DFT results

| Crystal | Case | Theory | Remark | Result |
|---|---|---|---|---|
| single As atom adsorbed on a suspended 2H-WS₂ monolayer | - | r²SCAN+rVV10 | not checked against measurements | E^f[X^0] with μ_As fixed at bulk elemental As 2.77 eV |
| wurtzite GaN | Pt-for-Ga substitution (PtGa), charge -1, spin 1, about C3v symmetry, nucleus: N with 3 Ga at 1.90 Å and 1 Pt at 2.09 Å, 2.09 Å from the atom with the most spin | HSE06 | - | a_iso(¹⁴N) -0.28 MHz; axial part b of the ¹⁴N hyperfine interaction (A∥ = a_iso + 2b) -1.66 MHz; ¹⁴N quadrupole coupling constant e²qQ/h -0.48 MHz; ηQ 0.00; Voronoi spin population of the atom 0.073 electrons; p-projected spin magnetization within the atom's PAW sphere 0.031 electrons |
| bare Co(0001) | surface Co atom (bonded to 9 Co, and to C of the adsorbate; 0.1 Å above the adsorbate-free surface's top heavy atom; one of 3 alike) beside reacted CF2 (split into CF (on Co) and F (on Co)), coverage 1.19 per nm² | r²SCAN ΔSCF on r²SCAN+rVV10 geometries | its lab check passed, but had no case like this; its calibration, in a metal, may not carry over; other products may be lower; about the mean of a spin-split line | Co 2p3/2 core-level binding energy (CLBE, Fermi-level reference, aligned to one measured peak) 778.43 eV |
| a single Pt adatom on graphene under 1.5% of biaxial tension | - | transition-state theory on rev-vdW-DF2 with r²SCAN+rVV10's prefactor | the same calculation in r2SCAN+rVV10 missed its lab check on barriers | surface-diffusion hop rate per path, lowest-barrier direction, 25 °C 5.2e+09 s⁻¹; surface-diffusion hop rate per path, lowest-barrier direction, 100 °C 1.7e+10 s⁻¹; surface-diffusion hop rate per path, lowest-barrier direction, 250 °C 6.8e+10 s⁻¹ |